Computed values

When Y7RuO12 [P-1] (far pair) is calculated with r2SCAN+rVV10, the total magnetic moment per cell is 2 μB and the max. atomic spin moment ms is 0.878 μB.
When a neutral Cl vacancy in ZrSHCl [R3m] (28-atom cell) is calculated with HLE17, the total magnetic moment per cell is 1 μB and the max. atomic spin moment ms is 0.179 μB.
When vanadium at a substitutional site in germanium [P-3m1] (1 in 36) is calculated with DFT (LDA) (remark: doubtful: the moment doesn't fit the electron count, so bands are partly filled on this k-mesh), the total magnetic moment per cell is 1.5 μB and the max. atomic spin moment ms is 1.448 μB.
We ran rVV10 on V_{I}[0] (site 3 of 4) in tellurium tetraiodide [P-1] (30-atom cell) and found that its total magnetic moment per cell is 1 μB and its max. atomic spin moment ms is 0.284 μB.
We ran PBEsol+D3(BJ) on V_{Zn}[0] (site 2 of 3) in MgZn5O6 [P2] (24-atom cell) and found that its total magnetic moment per cell is 1.946 μB and its max. atomic spin moment ms is 0.392 μB.
When P_{Cd} in hexagonal cadmium telluride (1 in 18) is calculated with DFT-PBEsol (remark: doubtful: the moment doesn't fit the electron count, so bands are partly filled on this k-mesh), the total magnetic moment per cell is 0.750 μB and the max. atomic spin moment ms is 0.256 μB.
We ran PBEsol+SOC on Rh_{Si} in zircon (ZrSiO4) (25% Rh) and found that its total magnetic moment per cell is 0.985 μB, its max. atomic spin moment ms is 0.545 μB and its maximum on-site orbital magnetic moment (absolute value) is 0.031 μB.
When Ru_{Ta} in monoclinic Ba2BiTaO6 (1 in 4) is calculated with r2SCAN+rVV10, the total magnetic moment per cell is 3 μB and the max. atomic spin moment ms is 1.822 μB.
We ran mBJ on Hg_{Ag} in LiAgSO4 [I-4] (1 in 5) and found that its total magnetic moment per cell is 1 μB and its max. atomic spin moment ms is 0.580 μB.
We ran DFT-r2SCAN on Mn_{Cu} in stannite Cu2CdGeTe4 (1 in 8) (remark: doubtful: the moment doesn't fit the electron count, so bands are partly filled on this k-mesh) and found that its total magnetic moment per cell is 4.37 μB and its max. atomic spin moment ms is 4.386 μB.
We ran DFT-r2SCAN on O_{F} (10-fold site) in β1-K2ThF6 (16.7% O) and found that its total magnetic moment per cell is 1 μB and its max. atomic spin moment ms is 0.903 μB.
When As_{Se} in ordered WSe0.5Te1.5 [P-3m1] (1 in 8) is calculated with DFT (LDA) (remark: doubtful), the total magnetic moment per cell is 0.002 μB and the max. atomic spin moment ms is 0.000 μB.